Simulation summary

Calculations on randomly placed W atoms on Mo sites in Mo [Im-3m] (25.0 per 100 lattice sites) with DFT (PBEsol) yield a ρ of 12.8 g/cm3 and a ΔV/V0 vs. the defect-free crystal with equal site count (uncertainty ≥ 0.5 percentage points) of 0.6 %.